Computed values

- tetragonal Bi1 Ge2 Pd7 in No. 139: r2SCAN meta-GGA interband ε2 (3 eV) 11, interband ε2 (5 eV) 7.1
- triclinic C12H19Ga in No. 2: r2SCAN+rVV10 elastic constant (C11) 16.4 GPa, elastic constant (C12) 6.2 GPa, elastic constant (C13) 7.6 GPa, elastic constant (C22) 18.0 GPa, elastic constant (C23) 5.8 GPa, elastic constant (C33) 21.0 GPa
- monoclinic P2 Sb1 Se6 Tl1 in No. 4: r2SCAN+rVV10 volume 27.0 Å³ per atom
- ZrRhP in P21/m: r2SCAN meta-GGA reflectance (450 nm) 50 %, reflectance (550 nm) 54 %, reflectance (633 nm) 53 %, reflectance (650 nm) 53 %
- tetragonal Au3 Pt1 in No. 139: r2SCAN meta-GGA volume 16.9 Å³ per atom
- Sn3TeS2 in Immm: r2SCAN+rVV10 band centre from the Fermi level (filled shells, Te 5p) -3.54 eV, electrons per atom (filled shells, S 3p) 4.6, band centre from the Fermi level (filled shells, S 3p) -3.83 eV
- TlBi2O4Br in P4/mmm: r2SCAN meta-GGA nearest neighbours (Bi–O) 2.23 Å, nearest neighbours (Tl–O) 2.39 Å, nearest neighbours (Bi–Br) 3.49 Å
- tetragonal Ba1 Ca1 Sr4 in No. 123: r2SCAN meta-GGA shear modulus 6.2 GPa, Young's modulus 15.9 GPa, Poisson ratio 0.28, density 2.65 g/cm³, hydrostatic bulk modulus 11.9 GPa, universal anisotropy index 7.8
- monoclinic Mn1 O6 Sr2 Ta1 in No. 14: HSE06 hybrid DFT calculated least direct gap 2.80 eV, calculated band gap with spin-orbit coupling 2.47 eV
- hexagonal Cu1 Ga3 Ta2 in No. 194: r2SCAN meta-GGA absorption of a small sphere in water (400 to 700 nm) 11 μm²/μm³, absorption of a small sphere in water (700 to 1350 nm) 4.5 μm²/μm³
- monoclinic K3 Sc1 Se6 U2 in No. 12: r2SCAN+rVV10 sizes of spin moments (with spin-orbit coupling, U) 2.48 μB, net spin moment (with spin-orbit coupling) 5.77 μB per formula unit
- hexagonal Te1 Y8 in No. 189: r2SCAN meta-GGA (remark: metallic, and in good metals electrons carry most of the heat) bulk over shear modulus 1.59, longitudinal sound speed 4.12 km/s, transverse sound speed 2.41 km/s, mean sound speed 2.67 km/s, Debye temperature 250 K, minimum lattice thermal conductivity 0.49 W/(m K)